{"formula": "Fe1 S1", "sg": "P-6m2, no. 187", "case": "at a pressure of 3 GPa", "xc": "DFT (LDA)", "remark": "not the ground state", "μ_orb of the most magnetic element [μB]": 0.061}